Simulation summary

At the PBEsol on HSE06 geometries level, Sr substituting for Al in wurtzite aluminium nitride (charge +1, spin 1, about Cs symmetry, nucleus: Al with 4 N at 1.85 to 1.90 Å, 1.9 Å from the atom with the most spin, mean of 4 alike) (remark: the isotropic part lacks core polarization) shows a ²⁷Al isotropic hyperfine coupling constant of -8.67 MHz and a ²⁷Al anisotropic hyperfine constant b (A∥ = a + 2b) of 0.26 MHz.
According to r²SCAN on HSE06 geometries, Bi substituting for Al in alpha-aluminum(III) oxide [R-3c, No. 167] (charge +1, spin 1/2, about C3 symmetry, nucleus: Al with 6 O at 1.82 to 2.00 Å, 3.43 Å from the atom with the most spin, mean of 3 alike) (remark: the isotropic part lacks core polarization) has a ²⁷Al isotropic hyperfine coupling constant of -4.02 MHz and a ²⁷Al anisotropic hyperfine constant b (A∥ = a + 2b) of 0.43 MHz.